Task: estimate the DFT (PBEsol) result for As on the Te site (site 4 of 5) in ordered Cd0.4Zn0.6Te (R3m, rhombohedral) (sublattice concentration 1/20).
Answer: substitution energy E_sub 1.21 eV

Q: What does SevenNet-0 (machine-learned potential) give for Cu substituting for Pt (4-fold site) in Y2Pt3PdGe4 (C222) (1 in 9)?
A: The substitution energy E_sub is 0.87 eV.

Q: What does AM05 give for Ag on the Pt site (next to 3 Ca, 4 Pt, 3 Sn and 1 Y) in CaYPt4Sn2 (P-6m2, hexagonal) (sublattice concentration 1/16) (remark: doubtful: it includes the strain energy of another functional's geometry)?
A: The substitution energy E_sub is 0.80 eV.

Task: estimate the r2SCAN+SOC result for Sn substituting for In (site 1 of 3) in Y2PdIn8 (P4/mmm) (1 in 24) (remark: doubtful: it includes the strain energy of another functional's geometry).
Answer: substitution energy E_sub 0.09 eV

Q: What does hybrid DFT (HSE06) give for vanadium on the Sb site in Cu3SbSe4 (I-42m, tetragonal) (sublattice concentration 1/4)?
A: The substitution energy E_sub is -1.17 eV.

Task: estimate the r2SCAN+rVV10 result for Co on the vanadium site in VRh (P4/mmm, tetragonal) (sublattice concentration 1/16) (remark: doubtful: the cells may be in different spin or electronic states, so their differences needn't come from the stated change).
Answer: substitution energy E_sub 0.38 eV

Task: estimate the r2SCAN+D3(BJ)-ATM result for Se on the S site in stannite Cu2HgGeS4 (sublattice concentration 1/16).
Answer: substitution energy E_sub 0.34 eV

Task: estimate the r2SCAN+SOC result for Cl on the C site (site 4 of 4) in Ta2TiC3 (P-3m1, trigonal) (sublattice concentration 1/24).
Answer: substitution energy E_sub 3.07 eV

Q: What does r2SCAN+SOC give for Cu on the Zn site in AgZn2InTe4 (I-42m, tetragonal) (sublattice concentration 1/8) (remark: doubtful: it includes the strain energy of another functional's geometry)?
A: The substitution energy E_sub is 1.05 eV.

Task: estimate the PET-OMat-S (machine-learned potential) result for Cd substituting for Sn in U3Pt3Sn4 (I-43d) (1 in 16) (remark: not the ground state).
Answer: substitution energy E_sub 0.80 eV

Q: What does mBEEF give for Au on the Pt site in BaSrPt (F-43m, cubic) (sublattice concentration 1/8) (remark: doubtful: it includes the strain energy of another functional's geometry)?
A: The substitution energy E_sub is 0.27 eV.

Q: What does DFT (PBEsol) give for F on the O site in NiTeO2 (R-3m, rhombohedral) (sublattice concentration 1/16) (remark: doubtful)?
A: The substitution energy E_sub is -0.97 eV.